Task: estimate the r²SCAN+rVV10 result for w-AlN:La with La at 33.3% of cation sites ((0001) film, -1% epitaxial strain, one Al₃₂La₁₆N₄₈ SQS supercell) (remark: not checked against measurements).
Answer: lattice parameter a 3.344 Å and lattice parameter c 5.447 Å

Q: What does CCSD(T)//ωB97X-D3(BJ) give for gaseous GeH3F (name: fluorogermane)?
A: The vertical ionization potential is 12.60 eV.

Task: estimate the r²SCAN+rVV10 result for the reaction Ru(tmm)(CO)3 → Ru(tmm)(CO)2* + CO* (Ru(tmm)(CO)3 = tricarbonyl(trimethylenemethane)ruthenium) at a full inhibitor layer of (dimethylamino)trimethylsilane (bound by SiMe3(NMe2) → SiC5H14N* + ½ H2; 1.8 per nm²), less one molecule per cell, on clean platinum (111) surface (A = 1.67 nm² per cell).
Answer: dTS(Ru–C), reacting atoms 2.73 Å, dTS(Ru–Pt), reacting atoms 2.59 Å and dTS(C–Pt), reacting atoms 1.86 Å

Q: What does RPBE//rev-vdW-DF2 give for the reaction CH3C(O)CHCCH2* → CH3CCHCCH2* + O* on Si-terminated PtSi(011) (axes b < a < c)?
A: The activation barrier relative to the adsorbed reactant is 1.56 eV and the saddle-point energy with respect to the gaseous reactant is -0.71 eV.